Calculated properties

r2SCAN+rVV10 predicts that rhombohedral Y8Ge3Te4Se [R-3m, No. 166] (remark: metallic, and in good metals electrons carry most of the heat) has a bulk over shear modulus of 1.52, a longitudinal sound speed of 4.72 km/s, a transverse sound speed of 2.79 km/s, a mean sound speed of 3.09 km/s, a Debye temperature of 307 K and a minimum lattice thermal conductivity of 0.64 W/(m K).
r2SCAN with spin–orbit coupling predicts that monoclinic ThIn2Br6 [C2/c, No. 15] has a valence spin splitting of 0.00 meV, a valence spin splitting coefficient α of 0.00 eV Å, a conduction spin splitting of 0.00 meV and a conduction spin splitting coefficient α of 0.00 eV Å.
r2SCAN meta-GGA gives orthorhombic PdHf4N2 [Cmcm, No. 63] a reflectance (450 nm) of 42 %, a reflectance (550 nm) of 48 %, a reflectance (633 nm) of 50 % and a reflectance (650 nm) of 51 %.
r2SCAN+U gives CeUCl6 [P-6] a nearest neighbours (Ce–Cl) of 2.93 Å and a nearest neighbours (U–Cl) of 2.93 Å.
r2SCAN meta-GGA gives LaMg9Zn3 [C2/m] a mean Bader basin volume (La) of 28.5 Å³, a mean Bader basin volume (Mg) of 11.6 Å³ and a mean Bader basin volume (Zn) of 45.5 Å³.
r2SCAN+U+rVV10 gives rhombohedral VTl2NaBr6 [R-3, No. 148] a volume of 29.6 Å³ per atom.
HSE06 hybrid DFT predicts that rhombohedral Cr8GaCu3Se16 [R3m, No. 160] has a computed band gap of 0.00 eV.
r2SCAN+rVV10 predicts that C18H10Br2N2O4 [P21/c] has a field gradient Vzz (N) of -8.01 ×10²¹ V/m², a field gradient's asymmetry (N) of 0.27, a quadrupole coupling size (N) of 3.96 MHz, a highest NQR line (N) of 3.24 MHz, a field gradient Vzz (Br) of 78.0 ×10²¹ V/m² and a field gradient's asymmetry (Br) of 0.12.